First-principles data

tetragonal Mg2CdZnO4 [I-42m, No. 121]
functional: DFT (LDA)
remark: doubtful: it includes the strain energy of another functional's geometry
E_form: -2.21 eV atom⁻¹

hexagonal TaC [P-62m, No. 189]
functional: DFT-PBEsol
E_form: -0.15 eV atom⁻¹
lab value: TaC (NaCl type, Fm-3m): formation enthalpy -34.2 kcal/mol (298 K)